At the HSE06 hybrid DFT level, rhombohedral CdSnGe2O6 (space group No. 146) (on the lattice of MgSnGe2O6) shows a calculated E_gap of 2.67 eV.